Simulation summary

HfZrO4 in No. 7, Al incorporated on the Hf sublattice next to N incorporated on the O sublattice, polar orthorhombic phase, Hf and Zr in alternate (001) planes, charge +1, spin 1/2, on the O site with 2 Hf and 1 Zr at a mean 2.11 Å, about C1 symmetry, nucleus: Hf with 7 O at 2.08 to 2.29 Å, 3.13 Å from the atom with the most spin by hybrid DFT (HSE06) (remark: the isotropic part lacks core polarization) → isotropic ¹⁷⁷Hf hyperfine coupling a 24.0 MHz, axial ¹⁷⁷Hf hyperfine coupling b (A∥ = a + 2b) 2.13 MHz
inward diffusion of N at the ferromagnetic Ni(111) surface, nitrogen at 2.1 atoms per nm², moving from its lowest energy minimum at depths up to 2.15 Å to its lowest at depths of 2.15 to 4.3 Å by rev-vdW-DF2 (remark: this method missed its lab check) → overall barrier (without zero-point energy) 2.03 eV, zero-point correction to the barrier -0.01 eV, rate prefactor (300 °C) 6.7e+12 s⁻¹
hexagonal BN, Be incorporated on the B sublattice next to Be incorporated on the B sublattice, at the measured lattice, charge 0, spin 1, about C1 symmetry, nucleus: B with 3 N at 1.42 to 1.44 Å, 1.42 Å from the atom with the most spin by hybrid DFT (HSE06) (remark: in a test radical the isotropic part was over 25% off the all-electron value) → principal ¹¹B hyperfine value (smallest in size) -7.49 MHz, principal ¹¹B hyperfine value (middle in size) -13.0 MHz, principal ¹¹B hyperfine value (largest in size) -13.4 MHz, core-polarization part of the isotropic ¹¹B hyperfine coupling 0.65 MHz
a-InGaZnO4 model prepared by cooling at 3 K/ps, O atom (bonded to 1 Ga and 2 Zn; 3.71 Å from the defect) at interstitial H (charge +1; as a hydroxyl; nearest metals Ga at 2.5 Å, In at 2.7 Å, Ga at 2.9 Å, In at 3.1 Å and Zn at 3.1 Å) by DFT (r2SCAN) (remark: not checked against measurements; a learned potential made the glass; without the cell's charged background, about 0.2 eV higher per unit of positive charge; with the core hole its sign may differ) → initial-state O 1s binding-energy shift (relative to its element's mean in the defect-free film) -0.39 eV, initial-state O 1s binding-energy shift (relative to the same atom without the defect) -0.11 eV